DFT results

Compound & System & Functional & Remark & Result \\
\hline
amorphous In2O3 & O atom (bonded to 4 In; to 3 In without the defect; 3.46 Å from the defect) at an O vacancy (charge +2; the missing O was bonded to 4 In; nearest metals In at 2.1 Å, In at 2.2 Å, In at 2.3 Å, In at 2.7 Å and In at 3.5 Å) & r2SCAN & not checked against measurements; a learned potential made the glass; the structure isn't a minimum in HSE06; includes a lasting rearrangement of the glass; without the cell's charged background, about 0.2 eV higher per unit of positive charge; with the core hole its sign may differ & O 1s BE shift (initial state only) vs. mean O BE of the defect-free film -0.05 eV; O 1s binding energy shift in the initial-state approximation, relative to the same atom without the defect 0.48 eV \\
monocation [TiF3(H2O)3]⁺ in water solution & singlet state, octahedral geometry & B3LYP-D4/C-PCM with 12 explicit outer waters & - & d_avg(Ti–F) 1.801 Å; mean titanium–oxygen distance for inner-sphere water ligands 2.077 Å; number of H-bonds donated to outer-shell waters 6; n_HB accepted from outer-shell waters 1 \\
silicon (100)-(2×1) with a single fluorine on each dimer atom & etch step (*Ge)SiF3 + F2(g) → *GeF + SiF4(g) (F2 breaking the last Si-Ge back bond; once the site has reacted with 2 F2; Ge in place of two of the site's Si neighbours), cell area 1.18 nm² & r²SCAN+rVV10 & - & zero-point energy correction to the reaction energy, from separated reactants to separated products 0.05 eV \\
amorphous In-Ga-Zn-O (In:Ga:Zn = 1:3:2) & Ga atom (neighbours O at 1.84, 1.86 and 1.91 Å; H at 1.60 Å; nearest metal Ga at 2.84 Å; 1.6 Å from the defect) at an O vacancy holding one H (charge +1; as H on metal; the missing O was bonded to 1 In and 3 Ga; nearest metals Ga at 1.6 Å, Ga at 2.3 Å, In at 2.4 Å, Ga at 2.5 Å and Ga at 3.1 Å) & LAK ΔSCF on r²SCAN geometries & not checked against measurements; a learned potential made the glass; without the cell's charged background, about 0.2 eV higher per unit of positive charge & ΔE_B(Ga 2p) with respect to the pristine-film Ga average 0.16 eV \\
low-density amorphous InGaZnO4 (5.24 g/cm³) & O atom (bonded to 2 Ga and 1 Zn at 1.88 to 2.00 Å), sample 3, generated by quenching, no defect introduced & r²SCAN with semicore states & such values missed their lab check; a learned potential made the glass & nuclear quadrupole coupling constant C_Q of ¹⁷O 5.35 MHz \\
reaction C2H4* → 2 CH2* on Ni-terminated δ-Ni2Si(100) (axes b < a < c) & - & harmonic transition-state theory on r²SCAN+rVV10//rev-vdW-DF2 & the same calculation in rev-vdW-DF2 missed its lab check on barriers & lg(k_fwd/s⁻¹) at 200 °C -5.2; lg(k_fwd/s⁻¹) at 300 °C -2.2; lg(k_fwd/s⁻¹) at 400 °C -0.1; log₁₀(k_−1/s⁻¹), reverse step, per site with θ = 1 for each reacting adsorbate, T = 300 °C 5.9; log10 of the reactive sticking probability at 300 °C -5.3 \\
P on the Ni sublattice at the Σ5 (210)[001] symmetric tilt GB of NiSi2 with the fluorite structure & X_Ni substitutional at the GB, distance to GB plane 1.4 Å, one X atom per 1.30 nm² & r2SCAN & not checked against measurements; a lower, rearranged form isn't counted & solute segregation energy, referenced to a substitutional site in bulk NiSi2 (negative values favour segregation) -1.65 eV \\
amorphous Si3N4 with 4.3 NH2 and 4.3 NH per 100 Å² of surface & reaction Ru(dmbd)(CO)3 → Ru(dmbd)(CO)2* + CO (Ru(dmbd)(CO)3 = tricarbonyl(2,3-dimethylbutadiene)ruthenium) at a full inhibitor layer of acetic acid (bound by AcOH + NH2* → C2H3O2* + NH3; 4.3 per nm²), less one molecule per cell,, 1.16 nm² supercell, gas pressure 10 Pa & transition-state theory on HSE06-D3(BJ)//r²SCAN+rVV10 & not checked against measurements; an unconfirmed saddle; its edge-sharing tetrahedra may be unusually reactive; one patch of a glass that a learned potential made; the separated products may be too high; the slab has a lower form; with estimated vibrations & log10 of net reaction events per site per second at 150 °C, disregarding competing reactions -17.3; log10 of net reaction events per site per second at 250 °C, disregarding competing reactions -14.1; log10 of net reaction events per site per second at 350 °C, disregarding competing reactions -11.9 \\